Calculations on low kalsilite (KAlSiO4) with r2SCAN yield a Vzz at the K nucleus of -1.17 ×10²¹ V/m², an asymmetry parameter of the electric field gradient at K of 0.00, an absolute value of the nuclear quadrupole coupling constant of potassium of 1.71 MHz, a highest K NQR frequency of 0.856 MHz, a Vzz at the Al nucleus of 0.40 ×10²¹ V/m² and an asymmetry parameter of the electric field gradient at Al of 0.00. Calculations on Zr2MnIr (space group P4/mmm) with r2SCAN yield a Vzz at the Zr nucleus of -0.83 ×10²¹ V/m², an asymmetry parameter of the electric field gradient at Zr of 0.00, an absolute value of the nuclear quadrupole coupling constant of zirconium of 3.55 MHz, a highest Zr NQR frequency of 1.06 MHz, a Vzz at the Mn nucleus of 1.22 ×10²¹ V/m² and an asymmetry parameter of the electric field gradient at Mn of 0.00. With r2SCAN, we obtain for Sc6HfAl (space group P4/mmm) a Vzz at the Hf nucleus of -1.75 ×10²¹ V/m², an asymmetry parameter of the electric field gradient at Hf of 0.95, an absolute value of the nuclear quadrupole coupling constant of hafnium of 143 MHz, a highest Hf NQR frequency of 27.6 MHz, a Vzz at the Al nucleus of -1.07 ×10²¹ V/m² and an asymmetry parameter of the electric field gradient at Al of 0.15. With r2SCAN, we obtain for Ir4PdIn5 (space group P4/mmm) a Vzz at the Pd nucleus of 3.50 ×10²¹ V/m², an asymmetry parameter of the electric field gradient at Pd of 0.00, an absolute value of the nuclear quadrupole coupling constant of palladium of 55.8 MHz and a highest Pd NQR frequency of 16.7 MHz.